DFT results

At the r2SCAN meta-GGA level, In3Au6Ca2 (space group Cmmm, orthorhombic) shows an absorption of a small sphere in water (400 to 700 nm) of 21 μm²/μm³ and an absorption of a small sphere in water (700 to 1350 nm) of 3.2 μm²/μm³.

According to r2SCAN meta-GGA, orthorhombic nickel germanide has an absorption of a small sphere in water (400 to 700 nm) of 14 μm²/μm³ and an absorption of a small sphere in water (700 to 1350 nm) of 5.3 μm²/μm³.

According to r2SCAN meta-GGA, Pd2Cu2AgAu2 (space group C2/m) has an absorption of a small sphere in water (400 to 700 nm) of 22 μm²/μm³ and an absorption of a small sphere in water (700 to 1350 nm) of 5.0 μm²/μm³.

According to r2SCAN meta-GGA, HoGa3 (space group Pm-3m) has an absorption of a small sphere in water (400 to 700 nm) of 9.3 μm²/μm³ and an absorption of a small sphere in water (700 to 1350 nm) of 3.7 μm²/μm³.

At the r2SCAN meta-GGA level, TiPd3Al (space group Cmcm) shows an absorption of a small sphere in water (400 to 700 nm) of 14 μm²/μm³ and an absorption of a small sphere in water (700 to 1350 nm) of 6.2 μm²/μm³.

At the r2SCAN meta-GGA level, Cu2Pd3Ca (space group P6/mmm, hexagonal) shows an absorption of a small sphere in water (400 to 700 nm) of 18 μm²/μm³ and an absorption of a small sphere in water (700 to 1350 nm) of 4.2 μm²/μm³.

At the r2SCAN meta-GGA level, GaInPtCa (space group C2/m, monoclinic) shows an absorption of a small sphere in water (400 to 700 nm) of 18 μm²/μm³ and an absorption of a small sphere in water (700 to 1350 nm) of 6.1 μm²/μm³.

According to r2SCAN meta-GGA, ordered Rh2As0.5P0.5 (space group P4/mmm, tetragonal) has an absorption of a small sphere in water (400 to 700 nm) of 19 μm²/μm³ and an absorption of a small sphere in water (700 to 1350 nm) of 7.8 μm²/μm³.

According to r2SCAN meta-GGA, Ga3NiLa4 (space group Pmm2, orthorhombic) has an absorption of a small sphere in water (400 to 700 nm) of 17 μm²/μm³ and an absorption of a small sphere in water (700 to 1350 nm) of 5.2 μm²/μm³.

At the r2SCAN meta-GGA level, IrSrSi (space group P2_13, cubic) shows an absorption of a small sphere in water (400 to 700 nm) of 17 μm²/μm³ and an absorption of a small sphere in water (700 to 1350 nm) of 8.8 μm²/μm³.

According to r2SCAN meta-GGA, SnAgCu (space group Immm, orthorhombic) has an absorption of a small sphere in water (400 to 700 nm) of 18 μm²/μm³ and an absorption of a small sphere in water (700 to 1350 nm) of 1.9 μm²/μm³.

At the r2SCAN meta-GGA level, ZnAu4Mg2Y (space group R-3m, rhombohedral) shows an absorption of a small sphere in water (400 to 700 nm) of 15 μm²/μm³ and an absorption of a small sphere in water (700 to 1350 nm) of 3.6 μm²/μm³.

At the r2SCAN meta-GGA level, SrLaAuSi3 (space group Fmmm) shows an absorption of a small sphere in water (400 to 700 nm) of 12 μm²/μm³ and an absorption of a small sphere in water (700 to 1350 nm) of 5.9 μm²/μm³.

According to r2SCAN meta-GGA, Al6Au3Co (space group P3m1, trigonal) has an absorption of a small sphere in water (400 to 700 nm) of 11 μm²/μm³ and an absorption of a small sphere in water (700 to 1350 nm) of 5.9 μm²/μm³.

At the r2SCAN meta-GGA level, Ru2SrAs2 (space group I4/mmm, tetragonal) shows an absorption of a small sphere in water (400 to 700 nm) of 18 μm²/μm³ and an absorption of a small sphere in water (700 to 1350 nm) of 6.4 μm²/μm³.

According to r2SCAN meta-GGA, Au2RhCa4 (space group R-3m, rhombohedral) has an absorption of a small sphere in water (400 to 700 nm) of 41 μm²/μm³ and an absorption of a small sphere in water (700 to 1350 nm) of 6.8 μm²/μm³.

According to r2SCAN meta-GGA, Pt3Mg2Y (space group P4/mmm, tetragonal) has an absorption of a small sphere in water (400 to 700 nm) of 25 μm²/μm³ and an absorption of a small sphere in water (700 to 1350 nm) of 4.4 μm²/μm³.

At the r2SCAN meta-GGA level, Ni5YP3 (space group Cmcm, orthorhombic) shows an absorption of a small sphere in water (400 to 700 nm) of 18 μm²/μm³ and an absorption of a small sphere in water (700 to 1350 nm) of 5.7 μm²/μm³.

At the r2SCAN meta-GGA level, Pu3Al (space group Pm-3m) shows an absorption of a small sphere in water (400 to 700 nm) of 13 μm²/μm³ and an absorption of a small sphere in water (700 to 1350 nm) of 3.6 μm²/μm³.

At the r²SCAN+rVV10 level, IrRhRbSb2 (space group I-4m2, tetragonal) shows an absorption of a small sphere in water (400 to 700 nm) of 17 μm²/μm³ and an absorption of a small sphere in water (700 to 1350 nm) of 5.8 μm²/μm³.

At the r2SCAN meta-GGA level, Sc3RuAl3Ge2 (space group P-62m) shows an absorption of a small sphere in water (400 to 700 nm) of 9.3 μm²/μm³ and an absorption of a small sphere in water (700 to 1350 nm) of 3.8 μm²/μm³.

According to r2SCAN meta-GGA, Zn5Pd5Y2 (space group Pmmm, orthorhombic) has an absorption of a small sphere in water (400 to 700 nm) of 26 μm²/μm³ and an absorption of a small sphere in water (700 to 1350 nm) of 4.3 μm²/μm³.

At the r²SCAN+rVV10 level, PaOBrCl (space group R3m) shows an absorption of a small sphere in water (400 to 700 nm) of 0.42 μm²/μm³ and an absorption of a small sphere in water (700 to 1350 nm) of 11 μm²/μm³.

According to r2SCAN meta-GGA, YCuZn4 (space group Pmma) has an absorption of a small sphere in water (400 to 700 nm) of 14 μm²/μm³ and an absorption of a small sphere in water (700 to 1350 nm) of 5.5 μm²/μm³.

According to r2SCAN meta-GGA, Sn3Rh2NiSc2La (space group Amm2, orthorhombic) has an absorption of a small sphere in water (400 to 700 nm) of 12 μm²/μm³ and an absorption of a small sphere in water (700 to 1350 nm) of 4.2 μm²/μm³.

At the r2SCAN meta-GGA level, Mg2Pd2Ga (space group C2/c) shows an absorption of a small sphere in water (400 to 700 nm) of 20 μm²/μm³ and an absorption of a small sphere in water (700 to 1350 nm) of 4.3 μm²/μm³.

At the r2SCAN meta-GGA level, ordered Zr0.8Ti0.2Ru (space group P4/mmm, tetragonal) shows an absorption of a small sphere in water (400 to 700 nm) of 9.0 μm²/μm³ and an absorption of a small sphere in water (700 to 1350 nm) of 4.3 μm²/μm³.

According to r2SCAN meta-GGA, PdSi2P3 (space group Imm2) has an absorption of a small sphere in water (400 to 700 nm) of 6.6 μm²/μm³ and an absorption of a small sphere in water (700 to 1350 nm) of 3.3 μm²/μm³.

At the r2SCAN meta-GGA level, NiZr2P (space group P2_1/m, monoclinic) shows an absorption of a small sphere in water (400 to 700 nm) of 14 μm²/μm³ and an absorption of a small sphere in water (700 to 1350 nm) of 6.6 μm²/μm³.

According to r2SCAN meta-GGA, In3Zn2Sr (space group C2/m, monoclinic) has an absorption of a small sphere in water (400 to 700 nm) of 12 μm²/μm³ and an absorption of a small sphere in water (700 to 1350 nm) of 3.2 μm²/μm³.

According to r2SCAN meta-GGA, Ni9FeTa2 (space group P4/mmm, tetragonal) has an absorption of a small sphere in water (400 to 700 nm) of 8.7 μm²/μm³ and an absorption of a small sphere in water (700 to 1350 nm) of 2.2 μm²/μm³.

At the r2SCAN meta-GGA level, Sn2InPd9 (space group P4/mmm, tetragonal) shows an absorption of a small sphere in water (400 to 700 nm) of 14 μm²/μm³ and an absorption of a small sphere in water (700 to 1350 nm) of 2.8 μm²/μm³.